PET-OMat-S (machine-learned potential) gives trigonal Ru3AlNi2 (P3m1, trigonal) (remark: without LO-TO splitting) a highest-frequency Γ mode without LO–TO splitting of 369 cm-1.